Calculated properties

compound & symmetry & case & theory & result \\
\hline
Ir$_2$Rh (001) & Immm, No. 71 & thickness t = 12.1 Å & DFT-r2SCAN & surface formation energy 3.4 J/m² \\
Sc$_2$BiSbS$_4$ & C2, No. 5 & - & DFT-PBEsol & average distance from Bi to its 2 nearest neighbors 2.740 angstrom; average distance from Sb to its 2 nearest neighbors 2.688 angstrom \\